Computed values

- trigonal Ta2Nb2VN5 [P3m1]: PET-OMAD-S (machine-learned potential) GH 204.0 GPa, modulus of elasticity (Hill average) 502.0 GPa, elastic stiffness coefficient c11 557.9 GPa, elastic stiffness coefficient c12 173.8 GPa, elastic stiffness coefficient c13 154.9 GPa, elastic stiffness coefficient c33 722.6 GPa